First-principles data

formula & system & method & remark & stable charge state across the 4H-SiC band gap [e] \\
\hline
O vacancy with added 2 F near the interface of SiO2 on the polar faces of 4H-SiC & in a-SiO$_2$ 3.1 Å from interface 1, the Si-face 4H-SiC(0001)/a-SiO$_2$ interface & HISS & one site in one model; shallow levels aren't counted; its depth differs with its charge & 0.00 \\